First-principles data

Within r2SCAN+rVV10, a C atom (bonded to 3 H and N; one of 6 alike) of intact adsorbed HfCp(NMe2)3 on non-crystalline HfO2 carrying 6.7 OH per nm² of surface (0.84 nm⁻² coverage) (remark: one small patch, and a learned potential made the glass; at best metastable, as a reacted form is lower; a bond of the surface opens) is found to have a shortest bond length C-H of 1.09 Å, a longest bond length C-H of 1.10 Å, a bond length C-N of 1.45 Å and a height above the adsorbate-free surface's top heavy atom of 4.2 Å.
Within r2SCAN+rVV10, a C atom (bonded to 2 H and 2 C; one of 2 alike) of intact adsorbed BuSH on pristine (001) facet of C54-type TiSi2 (0.64 nm⁻² coverage) (remark: the thin slab distorts; the surface is metastable, as it has a lower form) is found to have a shortest bond length C-H of 1.09 Å, a longest bond length C-H of 1.10 Å, a shortest bond length C-C of 1.52 Å, a longest bond length C-C of 1.53 Å and a height above the adsorbate-free surface's top heavy atom of 3.5 Å.
A C atom (bonded to 3 H and N; one of 8 alike) of intact adsorbed Ti(NMe2)4 on clean Ru(0001) (0.99 nm⁻² coverage) was studied in r2SCAN+rVV10, where its shortest bond length C-H equals 1.09 Å, its longest bond length C-H equals 1.11 Å, its bond length C-N equals 1.47 Å and its height above the adsorbate-free surface's top heavy atom equals 2.8 Å.
Within r2SCAN+rVV10, a C atom (bonded to 3 H and Al, and to Ir of the surface) of intact adsorbed AlMe2(OiPr) on clean Ir(111) (0.98 nm⁻² coverage) (remark: partly dissociated, with a bond stretched by over 18%) is found to have a shortest bond length C-H of 1.09 Å, a longest bond length C-H of 1.11 Å, a bond length C-Al of 2.32 Å, a bond length C-Ir (to the surface) of 2.16 Å and a height above the adsorbate-free surface's top heavy atom of 2.3 Å.
A C atom (bonded to 3 H and O; one of 4 alike) of intact adsorbed Hf(OMe)4 on hydroxylated α-Al2O3(0001) surface with 15.3 bridging OH groups per nm² (0.73 nm⁻² coverage) was studied in r2SCAN+rVV10, where its shortest bond length C-H equals 1.09 Å, its longest bond length C-H equals 1.10 Å, its bond length C-O equals 1.41 Å and its height above the adsorbate-free surface's top heavy atom equals 3.4 Å.
Within r2SCAN+rVV10, a C atom (in C3H8N; bonded to 2 H, N and C) of the adsorbed product of the step Hf(NEtMe)4 → Hf(NEtMe)3* + NEtMe* on wurtzite (B4) ZnO with a bare (10-10) surface (0.75 nm⁻² coverage) (remark: the product may have lower forms) is found to have a shortest bond length C-H of 1.09 Å, a longest bond length C-H of 1.10 Å, a bond length C-N of 1.48 Å, a bond length C-C of 1.52 Å and a height above the adsorbate-free surface's top heavy atom of 2.3 Å.
Within r2SCAN+rVV10, a C atom (in C2H5N; bonded to 3 H and N) of reacted Ta(NMe2)5 (split into C8H24N4Ta (on Al and Ru), C2H5N (on Al and Ru) and H (on Ru)) on bare RuAl (110) substrate (1.00 nm⁻² coverage) (remark: other products may be lower) is found to have a shortest bond length C-H of 1.09 Å, a longest bond length C-H of 1.12 Å, a bond length C-N of 1.46 Å and a height above the adsorbate-free surface's top heavy atom of 2.5 Å.
Within r2SCAN+rVV10, a C atom (bonded to 3 H and C; 2.3 Å above the adsorbate-free surface's top heavy atom) of intact adsorbed GaEt3 on (101) face of alpha-cristobalite SiO2 carrying 4.9 hydroxyls per square nanometre as single silanols (0.61 nm⁻² coverage) is found to have a shortest bond length C-H of 1.09 Å, a longest bond length C-H of 1.10 Å and a bond length C-C of 1.53 Å.